First-principles data

crystal  case  method  remark  result
hydroxylated monoclinic HfO2(-111), with 2.3 terminal OH and 2.3 bridging OH per nm²  surface O atom (bonded to 4 Hf; 2.8 Å below the surface's top heavy atom; one of 6 alike)  HSE06 ΔSCF on r2SCAN+rVV10 geometries  its lab check passed, but had no case like this  core-level O 1s binding energy (from the vacuum level, calibrated to one measured line) 535.54 eV; core-level O 1s binding-energy shift (relative to the substrate's own line) 0.34 eV
amorphous SiO2 with 2.1 OSiMe3 and 2.1 OH per nm²  surface O atom (bonded to H and Si; accepting an H bond from O, donating an H bond to O; 3.8 Å below the surface's top heavy atom)  r2SCAN ΔSCF on r2SCAN+rVV10 geometries  its lab check passed, but had no case like this; one small patch, and a learned potential made the glass; the surface is metastable, as it has a lower form  core-level O 1s binding energy (from the vacuum level, calibrated to one measured line) 538.13 eV; core-level O 1s binding-energy shift (relative to the substrate's own line) 0.54 eV; initial-state part of the O 1s shift (relative to the substrate's own line) 0.12 eV; final-state (screening) part of the O 1s shift (relative to the substrate's own line) 0.42 eV